DFT results

compound, symmetry, case, functional, remark, formation energy E_f [eV]
CdHgI4, P-4m2, "neutral Hg-on-Cd antisite, 24-atom cell, from the pure elements", vdW-DF2, -, 0.99
cubic Ru2Zr4N, "Fd-3m, #227", "neutral Zr vacancy (VZr) (6-fold site), 28-atom host supercell, chemical potentials taken from the elemental phases", PW91, doubtful: it includes the strain energy of another functional's geometry, 2.89
cobalt triantimonide skutterudite, -, "neutral Sb vacancy (VSb), 32-atom simulation cell, Sb-rich chemical potentials", AM05, doubtful: it includes the strain energy of another functional's geometry, 3.26
tetragonal SnSrP, "P4/nmm, #129", "neutral native Sn interstitial (Sn_i), 24-atom host supercell, chemical potentials taken from the elemental phases", GGA-PBEsol, -, 1.54
hexagonal BTO, "P63/mmc, #194", "neutral native Ti interstitial (Ti_i), 30-atom host supercell, chemical potentials taken from the elemental phases", MACE-MPA-0 (machine-learned potential), -, 2.88
rhombohedral TiHfC2, "R-3m, #166", "neutral Hf-on-Ti antisite (HfTi), 28-atom host supercell, chemical potentials taken from the elemental phases", GGA-PBE, -, -0.11
Cd2Zn3S5, Cm, "neutral Cd interstitial, 30-atom cell, from the pure elements", GGA-PBEsol, -, 2.86
C49 hafnium disilicide, -, "neutral Hf vacancy (VHf), 30-atom simulation cell, Hf-rich chemical potentials", GGA-PBEsol, -, 3.16
ZnIn2S4, I41/amd, "neutral S vacancy, 28-atom cell, from the pure elements", MACE-MPA-0 (machine-learned potential), -, 2.49
trigonal HgCd3S4, "P3m1, #156", "neutral Cd vacancy (VCd) (site 2 of 3), 32-atom host supercell, chemical potentials taken from the elemental phases", GGA-PBEsol, -, 3.89
Nb2CSn MAX phase, "P63/mmc, #194", "neutral Sn vacancy (VSn), 32-atom host supercell, chemical potentials taken from the elemental phases", PET-OMat-S (machine-learned potential), -, 1.64
trigonal Pt3SnS2Se6, "P3m1, #156", "neutral S vacancy (VS) (next to 3 Sn), 36-atom host supercell, chemical potentials taken from the elemental phases", optB88-vdW, doubtful: it includes the strain energy of another functional's geometry, 1.27